{"formula": "rutile GeO2", "sg": "P42/mnm", "case": "Si on Ge's site next to a vacancy of Ge, charge -3, spin 1/2, about C1 symmetry, nucleus: Ge with 6 O at 1.86 to 1.91 Å, 4.37 Å from the atom with the most spin", "xc": "PBEsol on HSE06 geometries", "C_Q(⁷³Ge) [MHz]": 15.6, "atomic spin population (Voronoi partitioning) [electrons]": 0.000}
{"formula": "wurtzite AlN", "sg": "P63mc", "case": "Ge on Al's site next to interstitial N, charge -1, spin 1/2, about Cs symmetry, nucleus: Ge with 4 N at 1.79 to 2.03 Å, part of the defect and with the most spin", "xc": "r2SCAN on HSE06 geometries", "remark": "this charge is never the stable one", "C_Q(⁷³Ge) [MHz]": 76.4, "atomic spin population (Voronoi partitioning) [electrons]": 0.313}
{"formula": "diamond (carbon)", "case": "Ge–vacancy pair, charge 0, spin 1, about D3d symmetry, nucleus: Ge with 6 C at 2.02 to 2.03 Å, part of the defect, 2.02 Å from the atom with the most spin", "xc": "r2SCAN on HSE06 geometries", "C_Q(⁷³Ge) [MHz]": -12.9, "atomic spin population (Voronoi partitioning) [electrons]": -0.020}
{"formula": "beta-Ga2O3", "sg": "C2/m", "case": "Ge on Ga's site next to Ti on Ga's site, charge +1, spin 1/2, on the Ga site with 4 O at a mean 1.84 Å and the Ga site with 6 O at a mean 2.00 Å, about C1 symmetry, nucleus: Ge with 4 O at 1.75 to 1.77 Å, part of the defect, 3.34 Å from the atom with the most spin", "xc": "DD-PBE0 on HSE06 geometries", "C_Q(⁷³Ge) [MHz]": 20.4, "atomic spin population (Voronoi partitioning) [electrons]": 0.003}